Computed values

r²SCAN predicts that B₂BeO₄ in Pna2₁, orthorhombic has a volume of 7 Å³/atom. r²SCAN gives Co₂HfO₆ in P3̄1m, trigonal a shear modulus of 116 GPa and a Young's modulus of 301 GPa. PET-MAD, harmonic, on a structure that the potential relaxed and DFT didn't predicts that BaSe₆SnY₂ in C2/m, monoclinic has a lowest optical phonon at Γ (negative if imaginary) by a learned potential of 37 cm⁻¹, a highest phonon at Γ without the LO shift by a learned potential of 248 cm⁻¹, a lowest phonon among the waves that double the cell (negative if imaginary) by a learned potential of 23 cm⁻¹, a most imaginary phonon (negative, or 0 if there is none) by a learned potential of 0 cm⁻¹, a top of the phonon spectrum by a learned potential of 250 cm⁻¹ and a mean phonon frequency by a learned potential of 127 cm⁻¹. r²SCAN+rVV10 gives CrIr₂O₇ in Immm, orthorhombic a formation energy of -1.2 eV/atom.